{"formula": "LiHgPO4", "sg": "P-421m", "case": "at 300 K", "xc": "r²SCAN+rVV10", "force from third-order IFCs as % of that from second-order IFCs at classical thermal displacements": 15, "percentage share of four-phonon interactions in the scattering of heat-conducting phonons": 15, "percentage of κ_lat carried by phonon coherences": 7}
{"formula": "InGa3N4", "sg": "P3m1", "case": "at 300 K", "xc": "r2SCAN", "force from third-order IFCs as % of that from second-order IFCs at classical thermal displacements": 15, "percentage share of four-phonon interactions in the scattering of heat-conducting phonons": 5, "percentage of κ_lat carried by phonon coherences": 0.00}
{"formula": "CuIn5Se8", "sg": "F-43m", "case": "at 300 K", "xc": "r²SCAN+rVV10", "force from third-order IFCs as % of that from second-order IFCs at classical thermal displacements": 21, "percentage share of four-phonon interactions in the scattering of heat-conducting phonons": 10, "percentage of κ_lat carried by phonon coherences": 11}
{"formula": "ruthenium diselenide", "sg": "Pa3̄, no. 205", "case": "at T = 300 K", "xc": "r2SCAN", "force from third-order IFCs as % of that from second-order IFCs at classical thermal displacements": 11, "percentage share of four-phonon interactions in the scattering of heat-conducting phonons": 5, "percentage of κ_lat carried by phonon coherences": 1}
{"formula": "ordered W₀.₅Mo₀.₅Se₂", "sg": "P3̄m1, no. 164", "case": "at T = 300 K", "xc": "r²SCAN+rVV10", "force from third-order IFCs as % of that from second-order IFCs at classical thermal displacements": 12, "percentage share of four-phonon interactions in the scattering of heat-conducting phonons": 2, "percentage of κ_lat carried by phonon coherences": 0.00}
{"formula": "marcasite-type RuTe2", "sg": "Pnnm", "case": "at 300 K", "xc": "r2SCAN", "force from third-order IFCs as % of that from second-order IFCs at classical thermal displacements": 12, "percentage share of four-phonon interactions in the scattering of heat-conducting phonons": 4, "percentage of κ_lat carried by phonon coherences": 0.00}
{"formula": "delafossite AgFeO2", "sg": "R-3m", "case": "at 600 K", "xc": "r²SCAN+U", "force from third-order IFCs as % of that from second-order IFCs at classical thermal displacements": 26, "percentage share of four-phonon interactions in the scattering of heat-conducting phonons": 23, "percentage of κ_lat carried by phonon coherences": 3}
{"formula": "LaInPO", "sg": "R-3m", "case": "at 300 K", "xc": "r2SCAN", "force from third-order IFCs as % of that from second-order IFCs at classical thermal displacements": 18, "percentage share of four-phonon interactions in the scattering of heat-conducting phonons": 5, "percentage of κ_lat carried by phonon coherences": 2}